- rhombohedral Ta$_{2}$PtC (tantalum platinum carbide) [R-3m, rhombohedral]: DFT-r2SCAN shortest Ta–C bond length 2.17 angstrom, shortest Ta–Pt bond length 2.84 angstrom
- hexagonal Ce-Ni-Zn compound CeNi$_{2}$Zn [P6$_{3}$/mmc, hexagonal]: DFT-r2SCAN N(E$_{F}$) 1.07 per eV per atom
- monoclinic C$_{12}$H$_{8}$CuN$_{4}$O$_{2}$ [P2$_{1}$, monoclinic]: r²SCAN+rVV10 single-crystal elastic constant C44 7.0 GPa, single-crystal elastic constant C55 11.6 GPa, single-crystal elastic constant C66 9.1 GPa, single-crystal elastic constant C15 -8.0 GPa, single-crystal elastic constant C25 0.5 GPa, single-crystal elastic constant C35 -21.3 GPa
- NaLi2AsBr6 [#146]: r²SCAN+rVV10 m$_{h}$ (∥ ab) 2.6 mₑ, m$_{h}$* along c 4.1 mₑ
- rhombohedral Fe-Al compound FeAl [R-3m, rhombohedral]: DFT-r2SCAN total magnetic moment per atom 1.15 Bohr magnetons per atom
- rhombohedral Mn$_{3}$WO$_{6}$ (manganese tungsten oxide) [R-3, rhombohedral]: r²SCAN+U mean Mn spin magnetic moment including the spin polarization it induces 5 Bohr magnetons
- rhombohedral Sc$_{2}$AlMoO$_{6}$ (scandium aluminum molybdenum oxide) [R3, rhombohedral]: r²SCAN+U electric field gradient V$_{zz}$ at Al 0.162 ×10²¹ V/m², asymmetry parameter of the electric field gradient at Al 0.02, Al NQCC (absolute value) 0.574 MHz, highest nuclear quadrupole resonance frequency of aluminum 0.172 MHz, electric field gradient V$_{zz}$ at Mo 0.57 ×10²¹ V/m², asymmetry parameter of the electric field gradient at Mo 0.03
- orthorhombic Au$_{5}$Sb (gold antimonide) [Cmmm, orthorhombic]: DFT-r2SCAN lightness in the CIE L*a*b* color space 88, a* coordinate in CIELAB color space -2, b* 8, C*$_{ab}$ 8
- monoclinic NiTeI$_{2}$ [P2$_{1}$/m, monoclinic]: r²SCAN+U+rVV10 shifted to the HSE06 gap calculated absorption edge offset above E$_{g}$ 0.17 eV, photon energy hν at the 10 per micron onset of direct absorption 2.01 eV, direct absorption coefficient at 589 nm 16 per μm, ideal solar cell efficiency η (thickness L = 0.5 μm, direct absorption) 20.1 %
- orthorhombic BPSe$_{4}$ [P222, orthorhombic]: r²SCAN+rVV10 conduction-band effective mass 1.40 mₑ
- orthorhombic Ca-Y-Ga compound CaYGa [Cmcm, orthorhombic]: DFT-r2SCAN total magnetic moment per atom 0.07 Bohr magnetons per atom
- tetragonal TlLa$_{5}$Te$_{4}$ (thallium lanthanum telluride) [I4/m, tetragonal]: r²SCAN+rVV10 (ρλ)_max (worst transport axis) 33.9 ×10⁻¹⁶ Ω m²